crystal	case	method	remark	result
clean InN(11-20)	reaction Si (adatom) + In (top layer) → Si (top layer) + In (adatom) (an adatom's exchange into the top layer), 1.40 nm² cell	r²SCAN+rVV10	-	net Bader charge of the reacting In atom at the saddle point 0.70 e; net Bader charge of the reacting Si atom at the saddle point 2.14 e
otherwise adsorbate-free InP(001) in the 2×4 mixed-dimer structure	reaction H* + H* → H2(g) (recombinative desorption) at the two atoms of one dimer (In-H and P-H), lateral cell area of 2.77 nm²	r²SCAN+rVV10	-	net Bader charge of the reacting In atom at the saddle point 0.51 e; net Bader charge of the reacting P atom at the saddle point -0.80 e
F-covered bixbyite In2O3(111) with 3.4 F atoms per nm²	ligand transfer F* + Al(CH3)3 → CH3* + AlF(CH3)2, which hands CH3 to a top In atom (originally bonded to 3 O and 3 F), A = 1.78 nm² per surface cell	r²SCAN+rVV10	-	Bader charge of the reacting In at the TS 1.92 e; Bader charge of the reacting F at the TS -0.86 e; Bader charge of the reacting Al at the TS 2.42 e; Bader charge of the reacting C at the TS -0.62 e
InF3(01-12)	ligand transfer F* + AlCl(CH3)2 → Cl* + AlF(CH3)2, which hands Cl to a top In atom (originally bonded to 6 F), 1.17 nm² cell	r²SCAN+rVV10	the saddle may be that of another motion	Bader charge of the reacting In at the TS 2.15 e; Bader charge of the reacting F at the TS -0.83 e; Bader charge of the reacting Al at the TS 2.45 e; Bader charge of the reacting Cl at the TS -0.68 e